Computed values

Q: What does DFT-PBEsol give for CrFeCo4 (P-1) (remark: doubtful)?
A: The density is 9.334 g/cm³, the mean distance to the nearest neighbour is 2.407 Å, the lattice constant a is 4.621 Å, the lattice constant b is 4.621 Å, the lattice constant c is 6.490 Å and the mean distance from Cr to its 12 nearest neighbours is 2.434 Å.

Q: What does SG4 give for a phosphorus dopant on an arsenic site (site 2 of 2) in La6GeAs3S2 (P-1) (1 out of 9)?
A: The density of states within about 0.4 eV of the Fermi level is 0.304 states/eV per atom.

Task: estimate the DFT (LDA) result for the (010) surface of Zr2Ti3Ge4 (P21/c) (13.8 Å film) (remark: doubtful: it includes the strain energy of another functional's geometry).
Answer: surface energy 2.4 J/m2

Q: What does DFT (r2SCAN) give for a (100)-oriented surface of TiNbSi4 (C2/m) (d_slab = 6.8 Å)?
A: The mean distance to the nearest neighbour is 2.554 Å, the distance between the film's outermost nuclei is 5.193 Å and the shortest distance between two atoms is 2.495 Å.

Task: estimate the DFT (r2SCAN) result for an indium dopant on a tantalum site in rock-salt TaC (1 out of 27).
Answer: substitution energy 4.8 eV

Task: estimate the DFT-PBEsol result for a (010) film of InPd4Sb3 (about 11 Å thick (on the ordered crystal's own axes), with Bi for the outermost Sb).
Answer: work function 4.6 eV

Q: What does DFT-PBEsol give for Pd2SiGe5P4 (P1)?
A: The density of states within about 0.4 eV of the Fermi level is 0.149 states/eV per atom and the energy of mixing from PdSi3P2 and PdGe3P2 in the P1 structure is 15.63 meV/atom.

Task: estimate the rev-vdW-DF2 result for an isolated sheet of HfZrS3Te (Pm) (1-layer).
Answer: formation energy -1.4 eV/atom

Task: estimate the r2SCAN+SOC result for an indium dopant on a tin site in Ta5VSn2 (P-4m2) (1 out of 8) (remark: doubtful: it includes the strain energy of another functional's geometry).
Answer: substitution energy 0.7 eV

Task: estimate the DFT-PBEsol result for a (110)-oriented surface of Ti4CuGa5 (P4/m) (d_slab = 17.5 Å).
Answer: density of states within about 0.2 eV of the Fermi level 0.767 states/eV per atom

Task: estimate the DFT (r2SCAN) result for Sr3Zn3CdIn2Ga6 (C2).
Answer: mean distance from In to its 4 nearest neighbours 2.724 Å and mean distance from Cd to its 4 nearest neighbours 2.705 Å

Task: estimate the DFT (r2SCAN) result for a chlorine dopant on a sulfur site (3-fold site) in Hf5S8 (R-3m) (1 out of 16).
Answer: substitution energy 0.3 eV

Q: What does BEEF-vdW give for Nb2Al3Pt3 (Pmmn)?
A: The density of states within about 0.4 eV of the Fermi level is 0.684 states/eV per atom.

Task: estimate the DFT (r2SCAN) result for a (110)-oriented surface of TiVMoCo (F-43m) (d_slab = 8.4 Å).
Answer: mean distance to the nearest neighbour 2.468 Å, distance between the film's outermost nuclei 6.479 Å and shortest distance between two atoms 2.379 Å

Task: estimate the hybrid DFT (HSE06) result for the (110) surface of Nb5V (C2/m) (6.1 Å film).
Answer: calculated band gap 0.0 eV

Task: estimate the optPBE-vdW result for the (010) surface of Mg2Nb2O7 (C2/m) (4.4 Å film) (remark: doubtful: it includes the strain energy of another functional's geometry).
Answer: surface energy 0.9 J/m2

Task: estimate the PBEsol+DMFT result for a manganese dopant on a tantalum site in D022 TaAl3 (x_Mn = 20%).
Answer: largest lasting moment of a d shell in the paramagnet 2.152 μB and largest instantaneous moment of a d shell 2.626 μB

Q: What does MACE-MPA-0 (machine-learned potential) give for CaPdAlSi2 (I-4m2)?
A: The lowest optical phonon at the zone centre (negative if imaginary) is 68.48 cm⁻¹.

Q: What does hybrid DFT (HSE06) give for a (010)-oriented surface of ZrSb (Cmcm) (d_slab = 10.4 Å)?
A: The density of states within about 0.2 eV of the Fermi level is 0.495 states/eV per atom.

Task: estimate the hybrid DFT (HSE06) result for an aluminum dopant on a titanium site in Ag2Cu2TiS4 (I-42m) (1 out of 4).
Answer: calculated widest gap near the Fermi level 2.274 eV, calculated gap between filled and empty levels 0.000 eV and largest spin moment on one atom 0.085 μB

Task: estimate the hybrid DFT (HSE06) result for the (010) surface of In3Al2P3Sb2 (Cm) (4.2 Å film).
Answer: mean distance to the nearest neighbour 2.445 Å, distance between the film's outermost nuclei 3.581 Å and shortest distance between two atoms 2.290 Å

Task: estimate the DFT (LDA) result for neutral selenium on the sulfur site (site 1 of 2) in TiSn4S2Se8 (P3m1) (supercell size: 60 atoms) (remark: doubtful: the cells may differ in a second way, such as a distortion that only some of them made, so their differences needn't come from the stated change).
Answer: calculated gap between filled and empty levels 0.046 eV

Task: estimate the vdW-DF3-opt2 result for neutral gold on the hafnium site in HfZrAu2 (P4mm) (supercell size: 32 atoms).
Answer: density of states within about 0.4 eV of the Fermi level 0.602 states/eV per atom

Task: estimate the DFT (r2SCAN) result for the (0001) surface of Sr2Ca2Zn3 (R-3m) (8.8 Å film).
Answer: density of states within about 0.2 eV of the Fermi level 0.738 states/eV per atom